According to PBEsol, Tl2Eu (P63/mmc) has a largest on-site spin moment of 6.617 μ_B. At the r2SCAN+D3(BJ) level, an isolated sheet of TaS2 (bilayer, one layer rotated by 180°, S directly above S) shows an a-axis length of 3.368 angstrom, a mean distance to the closest neighbouring atom of 2.466 angstrom, a vertical distance between the top and bottom atoms of 9.503 angstrom and a spacing d between monolayer centers in the bilayer of 6.466 angstrom. At the PET-OMat-S (machine-learned potential) level, half-Heusler SnPdZr shows an E_f of -0.79 eV/atom. At the r2SCAN+rVV10 level, an isolated sheet of MoTe2 (two monolayers in the same orientation, tellurium above tellurium) shows an E_vac − E_VBM of 4.99 eV. According to PBE, ordered Al0.5Ga0.5As (P3m1) ((1+1) SL) has a G_VRH of 39.26 GPa and an E_Hill of 97.84 GPa. At the MACE-MPA-0 (machine-learned potential) level, ordered Ta0.5Nb0.5Re (C2/m) shows a bulk modulus B of 319 GPa. At the PBE level, ordered Ta0.5Nb0.5N (P-6m2) shows an E_f of -1.16 eV/atom. At the LDA level, a sheet of InS (two layers, turned 180°, S over S) shows an E_vac − E_VBM of 6.33 eV.